HSE06 hybrid DFT predicts that Ag2MgO4 (No. 88) has a calculated minimum direct band gap of 2.37 eV. the study of adsorption in HSE06+D4 (starting from r²SCAN's structures) predicts that the (100) face of Pr2VSbO8 (No. 119) has a HSE06-D4 adsorption energy of OH of 2.11 eV. r2SCAN meta-GGA predicts that Y4As2O (No. 139) has a calculated Eg of 0.00 eV. r2SCAN meta-GGA predicts that Zr2TcAl3 (P63/mmc) has an average volume per atom of 17.4 Å³ per atom. HSE06 hybrid DFT gives KGaGeSe4 (Pnnm) a calculated minimum direct band gap of 2.47 eV. r2SCAN meta-GGA gives Fe4Ni (I4/m) an average volume per atom of 11.6 Å³ per atom. r2SCAN meta-GGA gives the (110) face of B2 MnNi an adsorption energy E_ads of H at the r2SCAN level of -0.72 eV, an adsorption energy E_ads of S at the r2SCAN level of -2.46 eV and a hydrogen adsorption energy minus sulfur adsorption energy with the r2SCAN meta-GGA functional of 1.74 eV. r²SCAN, with faces that a learned potential relaxed and DFT didn't gives cubic perovskite SrCoO3 (No. 221) a nanoparticle formation energy ΔEf at a size of 5 nm, using slab models relaxed only with a machine-learned interatomic potential of -1.858 eV/atom. r2SCAN meta-GGA predicts that monoclinic LaNbO4 has a high-frequency dielectric constant ε∞ of 4.42, a lowest zone-center optical phonon frequency of 95 cm^-1 and a top of the phonon spectrum at Γ with the LO–TO correction applied of 825 cm^-1. RPBE predicts that PbSe2 (No. 140) (remark: relaxed again to a volume 8% larger than its try's) has a DFT-RPBE adsorption energy E_ads of O of 1.94 eV, a CO adsorption energy using the revised PBE functional of Hammer, Hansen and Nørskov of -0.04 eV and a RPBE adsorption energy of O relative to that of CO of 1.98 eV. r2SCAN meta-GGA predicts that Y2Rh2Zn (No. 71) has a total magnetic moment per atom of 0.00 Bohr magnetons per atom. the study of adsorption in HSE06 (starting from r²SCAN's structures) predicts that the (110) surface of Lu2ZrO5 (Cmcm) has an E_ads(F) from HSE06 of 1.27 eV. HSE06 hybrid DFT gives Sr2V3O9 (No. 9) a calculated minimum direct band gap of 3.10 eV. r2SCAN meta-GGA predicts that PtAg6 (R-3m) has an E_f of 0.02 eV/atom. Experiment gives LaAlO3 (perovskite) a band gap of 5.6 eV (d-state bandgap). r2SCAN meta-GGA gives LaAlO3 (No. 74) a calculated Eg of 4.23 eV. r2SCAN meta-GGA predicts that Mn4FeGa (No. 8) (elements: metals) has a lowest antisite pair formation energy of 0.23 eV. r²SCAN+rVV10 gives the (100) face of Zr5TaSi4 (No. 83) a surface energy γ of 2.37 J/m2. r²SCAN+rVV10 gives Ba3Cr2O8 (No. 166) an E_f of -2.78 eV/atom. r2SCAN meta-GGA predicts that Sc5Ga2O2 (No. 74) has a total magnetic moment per atom of 0.00 Bohr magnetons per atom. HSE06 hybrid DFT gives Hg8Cd7NiO16 (No. 12) a max. atomic moment of 1.73 μ_B and a magnetization of 0.05 T. r²SCAN+U predicts that a neutral Ti vacancy defect in Gd2TiO5 (No. 62) has a net moment change per monovacancy (ΔM_vac) of 2 μ_B. r²SCAN+rVV10 gives K3SbSe3 (P213) a total magnetic moment per atom of 0.00 Bohr magnetons per atom. r2SCAN meta-GGA gives the (110) surface of TbCoC (P42/mmc) a surface energy γ of 2.21 J/m2. r²SCAN+rVV10 gives interstitial N in Hf2Te3 (R-3) an Eb of one added N atom of 0.57 eV, an excess volume of the cell with one added N atom over the pristine cell of 16.6 Å^3 and a N-induced change in net cell magnetic moment (one atom added) of 0.00 μ_B. r²SCAN+rVV10 predicts that K3GaV2O8 (P-3m1) has a total magnetic moment per atom of 0.00 Bohr magnetons per atom. r2SCAN meta-GGA gives Hf15RuSi16 (Cm) a bulk modulus of 156 GPa. r²SCAN+rVV10 predicts that the (100) face of LiAlS2 (No. 33) has a surface energy γ of 0.77 J/m2. r²SCAN+rVV10 predicts that the (100) face of AgZnGaSe3 (No. 20) has a surface energy γ of 0.56 J/m2. BEEF-vdW, on RPBE's structures gives the (301) face of Pt8Ge (No. 139) a ΔE_ads of H* (DFT, BEEF-vdW) of -0.26 eV, an adsorption energy ΔE_ads of OOH calculated with the BEEF-vdW functional of 3.73 eV and a difference in adsorption energies (H minus OOH) at the BEEF-vdW level of -3.99 eV. r²SCAN, against HSE06's band edges predicts that an Os substitutional on Cu in stannite Cu2ZnGeS4 (No. 121) has a donor energy level below the bottom of the conduction band of 0.70 eV, an acceptor charge transition level referenced to the VBM of 1.08 eV and a deepest defect energy level (above the VBM or below the CBM, whichever is closer) of 0.70 eV. RPBE gives the (210) face of TiCuSi (No. 62) a CO adsorption energy using the revised PBE functional of Hammer, Hansen and Nørskov of -1.00 eV. r2SCAN meta-GGA predicts that the (111) surface of Ba2Zn3Si (Fmmm) has a r2SCAN E_ads(NH3, molecular) of -0.59 eV.